Formula; Space group; System; Functional; Remark; Result
In3NAsSb(010); Cm; 8.2 Å thick film; LDA; -; theoretical minimum direct band gap 0.669 eV
IrRhP4; Pc; -; v2-sregTM; -; median of the optical transition energies 3.816 eV
CrNiN2(110); I-42d; 9.1 Å thick film; LDA; -; net magnetic moment μ 0.0 μB/atom
FeNb2S6; -; 2D form; r2SCAN; -; vacuum work function 5.6 eV
Pd5Ni; R32; -; MEAM (force field); -; bulk elastic modulus 191 GPa
YScIr(001); Pnma; 4.3 Å thick film; PBEsol; -; DOS within ~0.2 eV of EF 0.765 states/eV per atom
Ag5Al3; C2/m; -; r2SCAN; -; DOS within ~0.4 eV of EF 0.233 states/eV per atom
YPt2GaSi; P4/nmm; -; r2SCAN; -; "unit-cell edge length a 4.169 Å; unit-cell parameter c 10.19 Å; density 10.81 g/cc; average nearest-neighbor distance 2.558 Å; closest atom–atom distance 2.320 Å"
Mg3S2Se; Cc; neutral Se-on-Mg antisite defect (site 1 of 3), 48-atom host supercell, chemical potentials taken from the elemental phases; BEEF-vdW; -; energy of formation 4.6 eV
YScPt2; Fm-3m; -; r2SCAN; -; "DOS within ~0.2 eV of EF 0.548 states/eV per atom; average vF 7.537 10⁵ m/s"
MoPd12; Im-3; -; PET-OMat-S (machine-learned potential); -; lowest optical phonon frequency at Γ (imaginary shown as negative) 80.05 cm-1
In4Al3Sb7; Cm; neutral vacancy on the Al sublattice (site 1 of 3), 42-atom host supercell, chemical potentials taken from the elemental phases; r2SCAN; doubtful; energy of formation 2.7 eV
CaV2O4; I4_1/amd; substitutional Cr impurity at the vanadium site, substitution level 1/8; PBEsol; doubtful: the moment doesn't fit the electron count, so bands are partly filled on this k-mesh; "DOS within ~0.4 eV of EF 0.706 states/eV per atom; spin polarisation near the Fermi level -4.02 %; total spin magnetic moment of the cell 1.137 Bohr magnetons; largest local magnetic moment (spin contribution) 2.456 Bohr magnetons"
Zr3Ir2RhAl3; P-62m; (10-10) surface, 18.3 Å film; r2SCAN+SOC; -; theoretical band-gap energy 0.0 eV
RhCoCu2Al6; P3m1; -; PET-OMat-S (machine-learned potential); -; "modulus of rigidity (Hill average) 64.22 GPa; Young's modulus (Voigt–Reuss–Hill average) 163.0 GPa; single-crystal elastic constant C11 201.5 GPa; single-crystal elastic constant C12 88.80 GPa; single-crystal elastic constant C13 61.05 GPa; single-crystal elastic constant C33 234.0 GPa"
delafossite CuInO2; R-3m; Lu substituting for In, 1 in 7; r2SCAN; -; "theoretical maximum gap around the Fermi energy 0.917 eV; theoretical energy gap between occupied and unoccupied states 0.917 eV"
MgLaNi2As2; C2/m; Pb substituting for Mg, 1 in 4; LDA; -; DOS within ~0.4 eV of EF 0.547 states/eV per atom
ZrGe2N4; R3m; substitutional Sb impurity at the Ge site (3-fold site), substitution level 1/8; PBEsol; -; energy of substitution 1.5 eV
PdNiAu6(100); I4/mmm; 10.1 Å thick film; HSE06; -; theoretical band-gap energy 0.0 eV
beta-GaSe; P63/mmc; Pd substituting for Ga, 1 in 16; SevenNet-0+D3(BJ) (machine-learned potential); doubtful; energy of substitution 0.9 eV
YFeAl4(001); Pmma; 6.7 Å thick film; PET-OMat-S (machine-learned potential); -; surface energy σ 1.2 J m-2
KLaO2; P6_3/mmc; substitutional Sr impurity at the K site, substitution level 1/8; r2SCAN+D3(BJ)-ATM; -; energy of substitution 0.3 eV
Pt5Zn; P4/mmm; substitutional Ga impurity at the Pt site (site 2 of 3), substitution level 1/20; r2SCAN+SOC; -; DOS within ~0.4 eV of EF 0.860 states/eV per atom
ordered GaSe0.75S0.25; Pmn2_1; neutral vacancy on the Ga sublattice (site 1 of 4), periodic cell with 32 atoms; r2SCAN+rVV10; doubtful; "total spin magnetic moment of the cell 0.217 Bohr magnetons; largest local magnetic moment (spin contribution) 0.023 Bohr magnetons"